PBEsol ΔSCF on r2SCAN+rVV10 geometries predicts that a B atom (bonded to 3 Cl, and to As of the surface) of intact adsorbed BCl3 on bare (110) face of GaAs (surface coverage 0.74 nm⁻²) (remark: its lab check passed, but had no case like this) has an E$_{B}$(B 1s) (adsorbate-free surface E$_{vac}$ = 0, calibrated to one experimental line) of 197.06 eV.

PBEsol on r2SCAN geometries gives Os diffusing interstitially in tantalum nitride (TaN) [P-62m] (remark: not checked against measurements) an activation energy for migration in the [001] direction of 2.41 eV and an upper limit on the migration energy for diffusion in all three dimensions of 3.43 eV.

HSE06 predicts that the W$_{\mathrm{Al}}$ defect in aluminum nitride (AlN) (N↑ − N↓ equivalent to 0 μB at q = +3 and 1 μB at q = +2) has a (3+/2+) triple donor level above the valence band of 1.64 eV and a (3+/2+) triple donor level below the conduction band of 3.95 eV.

RPBE//r2SCAN+rVV10 gives the reaction O-H* + AlMe3 → O-AlMe2* + CH4 (first ligand exchange) on hydroxylated monoclinic HfO$_{2}$(-111) with 2.3 terminal OH, 2.3 bridging OH and 2.3 H$_{2}$O per nm² (1.31 nm² surface cell) (remark: not checked against measurements) a net reaction energy including product desorption, from separated reactants to separated products of -2.31 eV, an E(separated products, best site found) − E(separated reactants) of -2.36 eV, an energy of reaction from isolated reactants to adsorbed products, before any product desorbs of -2.16 eV and a desorption energy of the gaseous product of -0.15 eV.

r2SCAN with HSE06 band edges gives the Ir$_{\mathrm{Be}}$ defect in bromellite (beryllium oxide) (growth conditions chosen to minimise the dopant's formation energy, chemical potentials of 0 eV (Ir) and -4.52 eV (Be) referenced to the elements) (remark: not converged with the cell's size; not checked against measurements) a formation energy at the VBM for charge state +1 of 2.75 eV, a formation energy at the VBM for charge state 0 of 6.80 eV, a formation energy at the VBM for charge state -1 of 12.45 eV, a formation energy at the VBM for charge state -2 of 19.10 eV and a defect formation energy with E$_{F}$ halfway between the VBM and CBM of 6.80 eV.

HSE06 gives the P$_{\mathrm{Si}}$–V$_{\mathrm{Zr}}$ complex in zircon-type ZrSiO$_{4}$ (charge 0, spin 1/2, about C1 symmetry, nucleus: O with 1 Si at 1.61 Å and 2 Zr at 2.15 to 2.28 Å, 2.75 Å from the atom with the most spin) (remark: this charge is never the stable one) an a$_{iso}$(¹⁷O) of -1.35 MHz, a ¹⁷O dipolar hyperfine coupling T (A∥ = a$_{iso}$ + 2T) of -4.11 MHz, an e²qQ/h for ¹⁷O of -2.77 MHz, an EFG asymmetry (V$_{xx}$ − V$_{yy}$)/V$_{zz}$ of 0.84, a net unpaired spin inside the atomic Voronoi polyhedron of 0.021 electrons and a p contribution to the site's PAW-sphere spin magnetisation of 0.019 electrons.

PBEsol ΔSCF on r2SCAN+rVV10 geometries gives a Cl atom (in Cl3Si; bonded to Si, and to Ti of the surface; one of 2 alike) of reacted SiCl4 (split into Cl3Si (on O and Ti) and Cl (on Ti)) on bare, unpassivated (101) surface of the anatase polymorph of TiO$_{2}$ (surface coverage 0.86 nm⁻²) (remark: its lab check passed, but had no case like this; other products may be lower) an E$_{B}$(Cl 2p3/2) (adsorbate-free surface E$_{vac}$ = 0, calibrated to one experimental line) of 205.53 eV.

HSE06-D3(BJ)//r2SCAN+rVV10 predicts that the reaction O-Ti(OEt)3* + H → O-Ti(OEt)2* + EtOH (ligand's removal by a hydrogen atom; following O-H* + Ti(OEt)4 → O-Ti(OEt)3* + EtOH; the grafted Ti is bonded to one O of the surface) on α-cristobalite SiO$_{2}$(101) surface with 4.9 single silanol groups/nm² (1.63 nm² supercell) has a calculated gap between the highest occupied and lowest unoccupied levels of the unreacted thin slab (surface states included) of 5.83 eV, an energy of the slab's highest occupied state with respect to vacuum prior to reaction of -7.62 eV, a position of the initial slab's lowest empty electronic state relative to E$_{vac}$ of -1.79 eV, a calculated thin-slab band gap including surface states at the transition state of 2.78 eV, a calculated energy gap of the reacted thin slab including surface states once any gaseous product has left of 3.51 eV and an energy of the slab's highest occupied state with respect to vacuum after reaction and desorption of any gaseous byproduct of -4.78 eV.

HSE06 ΔSCF on r2SCAN geometries gives the nearest metal to an H on metal at interstitial H (charge -1) in amorphous In-Ga-Zn-O (In:Ga:Zn = 1:4:1) (remark: not checked against measurements; a learned potential made the glass; without the cell's charged background, about 0.2 eV higher per unit of positive charge; some sites include a lasting rearrangement of the glass; most sites probably have a lower form) an In 3d core-level shift (CLS) averaged over 6 In sites and referenced to the mean In binding energy in the defect-free film of -0.19 eV, a lower end of the range of In 3d binding-energy shifts ΔE$_{b}$ at 6 In sites (zero at the In mean of the film without defects) of -0.52 eV, a XPS binding-energy shift of In 3d from the indium average in the defect-free film (highest value among 6 sites where the probed atom is In) of 0.17 eV, an In 3d core-level binding energy shift relative to the In average in the defect-free film, averaged over the 3 sites bonded to 4 O and 1 H of -0.22 eV, an In 3d core-level binding energy shift relative to the In average in the defect-free film, averaged over the 3 sites bonded to 5 O and 1 H of -0.15 eV and a Zn 2p core-level shift (CLS) averaged over 5 Zn sites and referenced to the mean Zn binding energy in the defect-free film of 0.00 eV.

RPBE gives an As dangling bond (backed by one As, one Ga and one In) near the interface of Al2O3 on As-terminated In0.5Ga0.5As(001) (1.4 Å into the In0.5Ga0.5As from interface 2, the lower As-terminated (001) face of In0.5Ga0.5As against Al2O3, total charge 0, reaction: among the atoms of As-Cl + H2O, a step that breaks As-Cl, Al-O, Al-O and O-H and forms As-O, O-H, O-Al, Al-Cl and Al-O) (remark: one path at one site in one model; an end point may not be fully relaxed; not checked against measurements) an E$_{FS}$ relative to isolated neutral passivated site + H$_{2}$O(g) of 1.48 eV.

LC-ωPBE-D3(BJ)/SMD//B3LYP-D4 predicts that Zr-O bond breaking by HF$_{2}$⁻(aq) in ZrO$_{2}$ modeled as a Zr(OH)$_{3}$-OZr(OH)$_{3}$ cluster (+1 explicit H₂O, etchant 1 mol/L, metal coordinates the incoming group first) (remark: this method missed its lab check; includes the metal's uptake of water; the metal may hold too few waters; with so few waters the separated reactants lie too high, so the etchant seems too reactive; forms with a further bridge, which can be much lower, were left out) has a ΔG(separated reactants → Int3, 25 °C) with the bond unbroken and a new metal-bound group other than H₂O of -114.4 kJ mol⁻¹ and a ΔG of the product complex vs. separated reactants (25 °C) of -67.2 kJ mol⁻¹.

r²SCAN predicts that an O atom (bonded to 3 Ga and 1 Zn; 3.09 Å from the defect) at interstitial H (charge -1; as a hydroxyl; nearest metals Ga at 2.4 Å, Ga at 2.6 Å, Ga at 2.8 Å, Ga at 2.9 Å and Ga at 3.1 Å) in Ga-Zn-O in the amorphous phase (Ga:Zn at. ratio 2:1) (remark: not checked against measurements; a learned potential made the glass; metals trap two of the electrons; without the cell's charged background, about 0.2 eV higher per unit of positive charge; with the core hole its sign may differ) has an initial-state O 1s core-level binding energy shift relative to the O average in the defect-free film of 0.64 eV and a defect-induced initial-state shift in the O 1s binding energy of the same atom of 0.11 eV.

r2SCAN + T-matrix and Boltzmann transport gives the Ni$_{\mathrm{i}}$ defect in zinc blende boron phosphide (q = +1, 1 unpaired spin, defect density 1e20 cm⁻³, without phonon-carrier scattering) (remark: this method missed its lab check on dopants that give free carriers; leaves out scattering by the defect's spin or reorientation; sensitive to a small gap between the defect's levels) a 200 K lattice thermal conductivity of 237 W/m·K, a 400 K lattice thermal conductivity of 127 W/m·K and a 600 K lattice thermal conductivity of 91.1 W/m·K.

LAK on r2SCAN geometries gives an O atom (bonded to 2 In and 1 Ga; 3.55 Å from the defect) at an O vacancy (charge 0; the missing O was bonded to 3 In and 1 Ga; nearest metals In at 1.7 Å, In at 2.0 Å, In at 2.4 Å, Ga at 2.4 Å and Ga at 3.4 Å) in In-Ga-O in the amorphous phase (In:Ga at. ratio 1:1) (remark: such values missed their lab check; a learned potential made the glass) a ¹⁷O quadrupole coupling constant (C_Q) of 5.50 MHz.

rev-vdW-DF2 gives a layer of adsorbed cyclopentadienyl (Cp) on the Al-terminated (10-11) surface of Ni$_{2}$Al$_{3}$ (surface cell area 1.21 nm²) a work function of the adsorbate-covered surface at 0.8 per nm² of 3.84 eV, a mean Bader charge per adsorbate at 0.8 per nm² of -1.93 e, a work function of the adsorbate-covered surface at 1.7 per nm² of 3.89 eV, a mean Bader charge per adsorbate at 1.7 per nm² of -1.89 e, a work function of the adsorbate-covered surface at 2.5 per nm² of 3.76 eV and a mean Bader charge per adsorbate at 2.5 per nm² of -1.55 e.

rev-vdW-DF2//r2SCAN+rVV10 gives Ge(111):Cl with one Cl on every top-layer Ge atom, plus 3.2 adsorbed Cl per nm² (1.25 nm² surface cell) (remark: a rebuilt layer, which a real surface needn't reach; r2SCAN+rVV10 missed its lab check on level shifts) a ΔV$_{vac}$ relative to the unmodified surface, referenced to the bulk-like potential in the slab interior of 0.27 eV.

RPBE on r2SCAN geometries gives the recoil ejection of F from the surface of initially clean Al(111) with 4.8 F atoms added per nm² (PKA: outermost F with 1 F–Al bond to the surface, direction: outward normal, cell: 0.83 nm², temperature: 0 K) (remark: the same calculation in r2SCAN missed its lab check on differences between elements' cohesive energies) an unrelaxed binding energy of F (cost of removal as a neutral atom, all atoms fixed) of 6.76 eV.

RPBE//rev-vdW-DF2 gives dissociation of adsorbed SiBrCl into SiCl* and Br* on Si-terminated Mo$_{5}$Si$_{3}$(110) (remark: not checked against measurements) a reaction energy for separately adsorbed reactants and products of -0.36 eV.

B3LYP-D4/C-PCM gives the second transition state for Sc–O bond cleavage in ScCl$_{2}$(H$_{2}$O)-OSc(OH)$_{2}$(H$_{2}$O) (Sc$_{2}$O$_{3}$ cluster model) by HCl in aqueous solution (3 further explicit waters, etchant at 1 mol/L, its parts already together, a path on which the metal first binds the new group; at this point: Sc-O breaks) a Sc(central)–O(leaving) bond length of 3.059 Å and an imaginary frequency magnitude of 88 1/cm.

r²SCAN gives Mo diffusing interstitially in zinc blende silicon carbide (path: the lowest for long-range travel, charge +1) (remark: not checked against measurements) an activation barrier for hopping of 1.68 eV, a volume of migration, defined as +∂E$_{m}$/∂p of 0.2 Å^3, a minimum ∂E$_{m}$/∂ε$_{biax}$ over orientations, (001) plane, tensile strain positive of -12 meV/%, a highest slope of migration energy vs. tensile biaxial strain in the (001) plane among hop orientations of 12 meV/%, a minimum strain derivative of the migration barrier over orientations, uniaxial stress along [110] (tensile strain positive) of -29 meV/% and an upper limit over orientations of the slope of hopping barrier versus tensile strain, uniaxial loading along [110] of 29 meV/%.

r2SCAN+rVV10 on rescaled rev-vdW-DF2 geometries predicts that one niobium atom incorporated on the nickel sublattice of NiAl at 1.4 Å below the aluminum-terminated (100) face (remark: the same calculation in rev-vdW-DF2 missed its lab check on pure metals; the clean slab may be magnetic; metastable, as a structure with a displaced host atom lies lower) has a ΔE for host + Nb(s) → host with Nb replacing one Ni + Ni(s, ferromagnetic) of 1.70 eV.

GGA-PBEsol gives Pb diffusion in bulk fcc Rh (remark: the same calculation in r2SCAN missed its lab check) an energy of substitutional Pb above the most favourable Pb configuration there of 0.00 eV and a ΔE(Pb_Rh–V_Rh) vs. the lowest-energy Pb configuration there of 1.50 eV.

PBE0-D3(BJ)//ωB97X-D3(BJ) predicts that the gas-phase dissociative electron attachment e⁻ + BMe2(acac) → BMe2 + acac⁻ (acac: acetylacetonato) (remark: not checked against measurements) has a minimum energy thermochemically required for the reaction at 0 K of 2.80 eV.

r²SCAN predicts that the C$_{\mathrm{B}}$–H$_{\mathrm{i}}$ complex in cubic boron nitride (defect charge of -2) has a mean QTAIM charge q(N) of 2 atoms 1.7 Å from the centre of the defect of -1.93 e, a Bader charge of one B atom 1.8 Å from the defect center of 2.15 e, a Bader charge of one N atom 1.9 Å from the defect center of -2.22 e, a Bader charge of one N atom 2.0 Å from the defect center of -2.18 e, a mean QTAIM charge q(B) of 5 atoms 2.6 Å from the centre of the defect of 2.21 e and a mean QTAIM charge q(B) of 3 atoms 2.7 Å from the centre of the defect of 2.20 e.

HSE06 (relaxed in HSE06) + transition-state theory with r2SCAN prefactors gives an interstitial N2 molecule in amorphous Ga-Zn oxide (Ga:Zn = 5:1) (mean over sites beside voids) (remark: a learned potential made the glass; not checked against measurements; a lower hop is often missed; one hop doesn't show how mobile it is) a lg of the lowest-barrier N$_{2}$ hop rate in s⁻¹ at 100 °C and charge 0 of -12.4, a lg of the lowest-barrier N$_{2}$ hop rate in s⁻¹ at 250 °C and charge 0 of -5.3 and a lg of the lowest-barrier N$_{2}$ hop rate in s⁻¹ at 400 °C and charge 0 of -1.4.

r2SCAN+rVV10 gives a free-standing (001) film of 6 cation layers cut from antipolar orthorhombic (Pbca) Hf0.5Zr0.5O2 (indexed on a 10.0 × 5.2 × 5.1 Å cell, Hf and Zr in alternate planes, at +3% biaxial strain, bare) (remark: not checked against measurements; it may have no barrier to the lower form; only metastable) an effective co-ordination number of cation layer 1, counting inwards from the face whose vacuum level is higher of 4.9, an effective co-ordination number of cation layer 2, counting inwards from the face whose vacuum level is higher of 6.3, an effective co-ordination number of cation layer 3, counting inwards from the face whose vacuum level is higher of 6.4, an effective co-ordination number of cation layer 4, counting inwards from the face whose vacuum level is higher of 6.4, an effective co-ordination number of cation layer 5, counting inwards from the face whose vacuum level is higher of 6.3 and an effective co-ordination number of cation layer 6, counting inwards from the face whose vacuum level is higher of 4.9.

optB88-vdW//rev-vdW-DF2 gives the reaction Co(iPr-dad)2* → Co(iPr-dad)* + iPr-dad* on Co/Si-terminated CoSi(100) precovered with 2.6 CH3 per nm² (1.56 nm² cell, iPr-dad: 1,4-diisopropyl-1,4-diazabutadiene) (remark: the same calculation in rev-vdW-DF2 missed its lab check on clean surfaces' barriers; the program warned about an electronic state; no saddle, and the path may rise further) an energy of the highest point on the proposed path relative to the adsorbed reactant of 1.61 eV.

ωB97M-V//PBE0-D3(BJ) gives the gas-phase reaction HfCl3(NHtBu) → HfCl3(NH2) + Me2C=CH2 (remark: not checked against measurements) a ΔG$_{rxn}$ at 298 K and 1 bar of 17 kJ mol⁻¹ and a ΔG$_{rxn}$ at 500 K and 1 bar of -24 kJ mol⁻¹.

r2SCAN+rVV10//rev-vdW-DF2 predicts that H$_{2}$O$_{2}$* dissociation to 2 OH* on the Ir(111) surface covered with 7.8 CO per nm² (surface cell area 1.03 nm²) (remark: the same calculation in rev-vdW-DF2 missed its lab check on clean surfaces' barriers; the layer rearranges into a higher form than its reference, and a lower one may exist; any barrier to entering the layer is left out) has a transition-state level on the energy profile, with the gas-phase reactant as zero of -0.54 eV.

GGA-PBEsol gives a (001) superlattice of perovskite SrTiO3 and SrHfO3 (3 and 1 cation planes in turn, stress-free, space group Pc, pseudocubic axes a ≤ b, single domain at 0 K and fixed strain) (remark: the same calculation in r2SCAN+rVV10 missed its lab check; functionals disagree on how polar it is; the cell is polar, so this may be a frozen ferroelectric's response; its symmetry isn't settled; omits the quantum motion that keeps real SrTiO3 non-polar) an out-of-plane dielectric constant between fields of ±1 MV/cm of 84.4, a ΔP at 1 MV/cm normal to the layers, stiffer sense of 7.23 μC/cm2, a U at 1 MV/cm along the stacking direction, stiffer polarity of 3.54 J/cm³, an induced polarisation at 1 MV/cm normal to the layers, in the softer sense of 7.54 μC/cm2 and an energy density stored under 1 MV/cm along the superlattice normal, softer sense of 3.74 J/cm³.

r2SCAN-D4//ωB97X-D3(BJ) predicts that the reactant complex of the gas-phase reaction HfCp2Cl2 + Si(NH2)4 → Hf(NH2)CpCl2 + Si(NH2)3(cyclo[CHCHCHCHCH]) (singlet; second reactant: a molecular model of an amino group; surface modeled: silicon nitride) (remark: not checked against measurements) has a H(298 K) − ΣH(free reactants, 298 K) of -21.2 kJ mol⁻¹.

HSE06 predicts that a Hf atom (bonded to 5 O at 2.05 to 2.12 Å; 2.1 Å from the defect's centre; 1.3 Å into the amorphous HfO2 from the interface) at an O vacancy (charge 0; 1.8 Å into the amorphous HfO2 from the interface) in a stack of a-HfO$_{2}$ on a-InGaZnO$_{4}$ (remark: one small model of the interface; this charge may be bound only by the small cell) has a ground-state intrinsic atomic orbital charge q$_{IAO}$ of Hf of 1.33 e.